First-principles data

We ran DFT-LDA on a 5-layer stack of InSe in AbbA CaaC BccB CaaC AbbA stacking (site order: bottom to top, uppercase = anion) (remark: not checked against measurements) and found that its spacing between the facing atomic planes of layers 1 and 2 (from the bottom) is 2.869 Å, its spacing between the facing atomic planes of layers 2 and 3 (from the bottom) is 2.872 Å, its spacing between the facing atomic planes of layers 3 and 4 (from the bottom) is 2.872 Å and its spacing between the facing atomic planes of layers 4 and 5 (from the bottom) is 2.869 Å.